Formula; Space group; Case; Theory; Ionization energy [eV]
trigonal In₆N₃PAs₂ (101̄0); P31m, #157; 5.8 Å thick layer; LDA; 5.22
tetragonal ordered ZnSe₀.₅Te₀.₅ (110); I4̄2d, #122; 6.2 Å thick layer; WC; 5.46
hexagonal Li₂S (112̄0); P6₃/mmc, #194; 3.9 Å thick layer; PBEsol; 4.60
YAgS2; P3m1; (11-20) surface, 4.0 Å film; HISS; 6.53